crystal  symmetry  case  functional  result  lab value
Y3HgSe2  Immm  -  r2SCAN meta-GGA  mass per unit volume 6.82 g/cm³; decomposition energy ΔEd (compound minus competing phases) 13 meV per atom; Fermi-level density of states 0.36 per eV per atom  -
FeCo2B  Pnma  -  r2SCAN meta-GGA  mass per unit volume 8.05 g/cm³; decomposition energy ΔEd (compound minus competing phases) 74 meV per atom; energy of cohesion 5.26 eV/atom; Fermi-level density of states 0.59 per eV per atom  -
Y3ZnN  Pnma  (100)-oriented surface  r2SCAN meta-GGA  work function 2.58 eV  -
NaIr4Sb12  Im-3  -  r2SCAN meta-GGA  E_form -0.40 eV/atom  -
Ba2SrUO6  R-3  -  r2SCAN with the gap of HSE06, with independent particles  k (film, λ = 193 nm) 0.23; film n at 193 nm 2.30  -
SmZnPO  R-3m  -  r2SCAN meta-GGA  κL along a at 300 K (BTE, r2SCAN) 10.77 W/m·K; b-axis κl at T = 300 K obtained by solving the BTE with the r²SCAN functional 10.77 W/m·K; phonon thermal conductivity along the c axis at 300 K from r2SCAN Boltzmann transport calculations 5.82 W/m·K; MFP below which phonons contribute 50% of κ_lat at 300 K (r²SCAN, BTE) 75.8 nm; direction-averaged phonon thermal conductivity of the isotopically pure crystal at 300 K from the Boltzmann transport equation with r2SCAN 9.44 W/m·K; proportion of heat-carrying phonon scattering due to four-phonon interactions in an r2SCAN BTE calculation at 300 K 6.4 %  -
YZnPO  R-3m  -  DD-RSH-CAM with spin-orbit coupling  calculated difference between the lowest direct and fundamental band gaps (E_dir − Eg) in DD-RSH-CAM 0.05 eV  -
Tl2Te3O7  P-1  -  HSE06 hybrid DFT  calculated minimum vertical gap between the valence and conduction bands 3.77 eV  -
TiOSe  P2_13  temperature: 300  HSE06 hybrid DFT  lattice thermal cond. κ_latt ∥ c (T = 300 K, HSE06, Boltzmann eq.) 8.40 W/m·K  -
Zr5ZnSn3  P6_3/mcm  -  r2SCAN meta-GGA  B0 115 GPa  -
Sr3Ga4Ge4  C2/m  -  r2SCAN meta-GGA  E_form -0.49 eV/atom  -
Aurivillius-phase calcium bismuth tantalate  Cmc2_1  -  derived from AMSET without the carriers' screening of phonons (r2SCAN's bands fitted to HSE06's, with spin-orbit coupling), and from the phonons' Boltzmann equation (r2SCAN)  peak p-type ZT at 600 K with the lattice thermal conductivity scaled from 300 K 0.121  -
Sr2Ag3In  Cm  -  r2SCAN meta-GGA  B0 44 GPa  -
ordered InAs0.25P0.75  I-42m  temperature: 300  HSE06 hybrid DFT  maximum directional lattice thermal conductivity κ_lat at T = 300 K (BTE with HSE06 force constants) 46.37 W/m·K; direction-averaged LTC in the isotopically pure limit at 300 K (phonon BTE at the HSE06 level) 46.20 W/m·K; four-phonon scattering fraction for heat-carrying phonons at 300 K (BTE, HSE06) 23.7 %; phonon mean-free-path at a normalised accumulated thermal conductivity of 0.5 at 300 K (Peierls–Boltzmann equation, HSE06) 912.8 nm; a-axis lattice thermal conductivity at 300 K (BTE, HSE06) 46.37 W/m·K; lattice thermal conductivity κb at 300 K from HSE06 BTE calculations 46.37 W/m·K  -
CuFe2V3O12  P-1  -  r2SCAN meta-GGA  reflectance at a wavelength of 58.4 nm from time-dependent density functional theory 4.9 %; reflectance at a wavelength of 30.4 nm from time-dependent density functional theory 0.58 %; TD-DFT optical penetration depth δp at λ = 58.4 nm 10.7 nm; TD-DFT optical penetration depth δp at λ = 30.4 nm 18.0 nm  -
CaZrGe2O7  C2  -  r2SCAN meta-GGA  mass per unit volume 4.37 g/cm³; decomposition energy ΔEd (compound minus competing phases) 5 meV per atom; energy of cohesion 5.90 eV/atom  -
rhombohedral C60 polymer (carbon)  R-3m  -  r2SCAN+rVV10  mass per unit volume 2.02 g/cm³; decomposition energy ΔEd (compound minus competing phases) 436 meV per atom; energy of cohesion 7.27 eV/atom  C (diamond, Fd-3m): cohesive energy 712.3 kJ/mol; C (hexagonal (graphite), P63/mmc): density 2.25 g/cm³
Ce5Hf2O12  C2/m  (001)-oriented surface  r2SCAN meta-GGA  surface energy per unit area 1.07 J/m²  -
Cu7Ge  Fm-3m  -  r2SCAN meta-GGA  principal plasma energy ratio ħω_p,mid/ħω_p,max 1; solar-weighted absorptance of a planar surface 23 %; visible light transmission (VLT) at 10 nm film thickness 29 %; plasmonic figure of merit −ε′/ε″ at 532 nm 0.92; reflectance (532 nm) 68 %; difference in %R between polarizations (λ = 532 nm) 0 points  -
Ho5AsS5  C2/m  -  r2SCAN meta-GGA  mass per unit volume 6.93 g/cm³; decomposition energy ΔEd (compound minus competing phases) 2 meV per atom; Fermi-level density of states 0.25 per eV per atom  -
Ba6AgO2  C2/c  (100) surface  r2SCAN meta-GGA  work function 2.36 eV  -
ZnCrF5  P-1  -  r2SCAN+U  B0 44 GPa  -
Pd7InGa2  I4/mmm  (103)-oriented surface  r2SCAN+rVV10  work function 4.72 eV  -
Ag8GeS6  Pna2_1  -  r2SCAN meta-GGA  calculated minimum vertical gap between the valence and conduction bands 0.95 eV  band gap 1.39 eV (single crystal, photocurrent quantum yield spectra)